{"compound": "InB3N4", "space_group": "P-43m", "method": "RPA@r2SCAN", "energy of mixing from BN and InN in the F-43m structure [meV/atom]": 744.7}